First-principles data

formula & symmetry & case & method & result \\
\hline
trigonal ordered In$_{1.5}$Al$_{1.5}$N$_{2}$As & No. 156 & -1.5% equibiaxial strain in (0001) & MACE-MPA-0 (machine-learned potential) & mean atomic volume 16.9 Å³/atom \\
tetragonal ordered Ba$_{0.5}$Sr$_{0.5}$TiO$_{3}$ & No. 99 & under uniaxial strain of +0.8% in the [110] direction & GGA-PBEsol & strain energy E$_{s}$ 0.556 meV per atom; longitudinal stress in uniaxial tension (+) or compression (−) 2.114 GPa \\